r²SCAN+rVV10 predicts that monoclinic La$_{2}$MgSnTe$_{6}$ [Pm] has a net magnetic moment of 0.0 μB/atom.
PBEsol gives orthorhombic C$_{3}$Hf$_{2}$Mn$_{4}$Zn$_{3}$ [Cmcm] (remark: the magnetic order is undecided) a largest atomic moment of 0.43 μB, a magnetisation of 0.00 T, a size of the spin polarisation at Fermi level of 0.00 % and a lead of parallel spins over the best other order of -2 meV per magnetic atom.
HSE06 predicts that orthorhombic BaF$_{5}$Tl [Pbcm] has a computed band gap of 4.9 eV.
r²SCAN+rVV10 gives LaMnC [P4/nmm] a density of 6.54 g/cm³, an energy above competing phases of 52 meV/atom, a cohesive energy of 5.31 eV/atom and a states at Fermi level of 0.65 per eV per atom.
r2SCAN gives Fe9Ga7 [Cmmm] a largest atomic moment of 2.84 μB, a magnetisation of 0.00 T, a size of the spin polarisation at Fermi level of 0.00 % and a lead of parallel spins over the best other order of -21 meV per magnetic atom.
r2SCAN predicts that SrLa2NiTe5 [P21/m] has a formation energy of -1.5 eV/atom.
r²SCAN+rVV10 gives hexagonal Be$_{2}$Se$_{3}$Zn [P6$_{1}$] a density of 4.73 g/cm³, an energy above competing phases of 20 meV/atom and a cohesive energy of 3.81 eV/atom.
r2SCAN predicts that orthorhombic Fe$_{5}$GeSi$_{4}$ [P2$_{1}$2$_{1}$2$_{1}$] has a volume of 11 Å³/atom.
HSE06 predicts that monoclinic BaCuGaP$_{2}$ [P2$_{1}$/c] has a computed least direct gap of 0.78 eV and a density of 5.35 g/cm³.
the RPA on the rivals' mixture (on r²SCAN's orbitals) predicts that monoclinic Ga$_{3}$InO$_{6}$ [C2/c] has an energy above the rivals' mixture by the RPA of 4 meV per atom.
r²SCAN+rVV10 gives monoclinic Be$_{3}$P$_{4}$Sb$_{2}$ [P2$_{1}$/m] a formation energy of -0.2 eV/atom.
HSEsol gives Zn2Sb2Te5 [R-3m] a formation energy of -0.3 eV/atom.
HSE06 predicts that tetragonal BaO$_{6}$SrTc$_{2}$ [I4/mmm] has a computed band gap of 2.9 eV.
derived from DFT (r²SCAN) predicts that tetragonal Cd$_{4}$Li$_{3}$S$_{8}$V [P$\bar{4}$] has a band gap of the r2SCAN run from which G0W0 starts of 0.96 eV.
r²SCAN+U gives Fe2O3 [R-3] a formation energy of -1.6 eV/atom. As measured, Fe2O3 (α, R-3c) has a formation enthalpy of -824.2 kJ/mol (298 K).
r2SCAN predicts that monoclinic GeK$_{10}$MgS$_{20}$Sc$_{8}$(151) surface [P2/m] has a surface energy of 0.3 J/m2.
r2SCAN gives orthorhombic Ga$_{3}$O$_{6}$Sc [Pna2$_{1}$] a formation energy of -2.5 eV/atom.
r2SCAN predicts that tetragonal CaGaH$_{2}$Sc [I4mm] has a volume of 15 Å³/atom.
r2SCAN predicts that Zn3InAlN4 [P63mc] has a net magnetic moment of 0.0 μB/atom.
r2SCAN predicts that monoclinic Mg$_{4}$N$_{4}$Ta [C2] has a net magnetic moment of 0.0 μB/atom.
r2SCAN gives tetragonal As$_{4}$CdGe$_{2}$Zn(100) surface [I$\bar{4}$] a surface energy of 0.7 J/m2.
HSE06, with r²SCAN's spin-orbit correction gives monoclinic HgSe$_{5}$Zn$_{4}$ [P2$_{1}$] a computed band gap in the cell of 1.76 eV.
r²SCAN+rVV10 gives Sc4As3 [P4/nmm] (remark: the magnetic order is undecided) a largest atomic moment of 0.34 μB, a magnetisation of 0.04 T, a size of the spin polarisation at Fermi level of 29 % and a lead of parallel spins over the best other order of 0.0 meV per magnetic atom.
r²SCAN+rVV10 gives hexagonal FMg$_{2}$Se$_{4}$V [P6$_{3}$/mmc] a density of 4.07 g/cm³, an energy above competing phases of 282 meV/atom, a cohesive energy of 3.86 eV/atom and a states at Fermi level of 0.13 per eV per atom.
HSE06 gives Zn11Sn3Ge4Sb2Te10 [P3m1] a computed band gap of 0.0 eV.
r2SCAN predicts that rhombohedral Pt$_{3}$SiY$_{2}$ [R$\bar{3}$m] has a volume of 18 Å³/atom.
r2SCAN gives orthorhombic Al$_{2}$Mg$_{2}$O$_{5}$ [Cmcm] a net magnetic moment of 0.0 μB/atom.
r2SCAN gives the (10-12) surface of Ti2GeN [P63/mmc] a surface energy of 1.8 J/m2.
HSE06 gives cubic AsRaRb [F$\bar{4}$3m] a computed band gap of 0.9 eV.
G0W0 with the Bethe-Salpeter equation (from r²SCAN) gives monoclinic Al$_{4}$B$_{11}$Be$_{5}$KO$_{28}$ [P2] a computed optical gap by G0W0 and the Bethe-Salpeter equation of 9.44 eV, an energy of the lowest direct exciton by G0W0 and the Bethe-Salpeter equation of 9.46 eV and a computed binding energy of the exciton that the optical gap counts of 0.81 eV.
r²SCAN+U gives monoclinic O$_{6}$ScV$_{2}$ [Cm] a density of 3.35 g/cm³ and an energy above competing phases of 56 meV/atom.
r²SCAN+U predicts that TiV2O5 [Cmcm] has a density of 4.16 g/cm³. Experiment gives TiV2O5 (berdesinskiite, C2/c) a density of 4.536 g/cm³ (from X-ray cell).